First-principles data

Compound & Space group & Method & Minimum optical phonon frequency ω$_{min}$ at the Γ point (imaginary modes negative) [1/cm] \\
\hline
monoclinic ordered TiW$_{0.5}$Mo$_{0.5}$C$_2$ & C2/m, monoclinic & SevenNet-l3i5 (machine-learned potential) & 93.57 \\
CoAl6Ge2 & P-62m & GGA-PBEsol & 90.08 \\
tetragonal Sr$_4$Mg$_3$ & I4/mmm, tetragonal & SevenNet-0 (machine-learned potential) & 26.83 \\
tetragonal FrNa$_2$AsS$_4$ & I$\bar{4}$2m, tetragonal & PET-MAD-S 1.6 (machine-learned potential) & 30.49 \\
rhombohedral MgScPd$_4$Ga$_2$ & R$\bar{3}$m, rhombohedral & GGA-PBEsol & 48.77 \\
monoclinic Fe$_{10}$Si & C2/m, monoclinic & MACE-MPA-0 (machine-learned potential) & 162.9 \\
tetragonal RuCo$_2$Ni$_2$Al$_5$ & P4mm, tetragonal & GGA-PBEsol & 96.38 \\
orthorhombic ordered W$_{0.5}$Mo$_{0.5}$Ge$_{0.5}$Si$_{1.5}$ & Cmcm, orthorhombic & GGA-PBEsol & 114.8 \\
MnNiCu2 & I4/mmm & GGA-PBEsol & 182.8 \\
Zr3Mn2Zn & P4/mmm & GGA-PBEsol & 49.96 \\
cubic RhPdZnGa & F$\bar{4}$3m, cubic & GGA-PBEsol & 153.1 \\
tetragonal Pd$_4$AuCu & P4/mmm, tetragonal & EAM (force field) & 59.64 \\
tetragonal Nb$_8$In & I4/mmm, tetragonal & PET-OMAD-S (machine-learned potential) & 70.06 \\
tetragonal Pb$_3$Sn$_2$S$_3$Se$_2$ & I4mm, tetragonal & GGA-PBEsol & -55.98 \\
tetragonal CaMnRhP$_2$ & I$\bar{4}$m2, tetragonal & PET-OMat-S (machine-learned potential) & 171.1 \\
Rb2NiBr5 & I4mm & GGA-PBEsol & 28.90 \\